{"compound": "Sc3BN4", "space_group": "P-6m2", "method": "RPA@r2SCAN", "formation enthalpy [eV per atom]": -1.00}
{"compound": "Ir3Ni2Cu", "space_group": "No. 99", "method": "PET-OMat-S (machine-learned potential)", "formation enthalpy [eV per atom]": 0.09}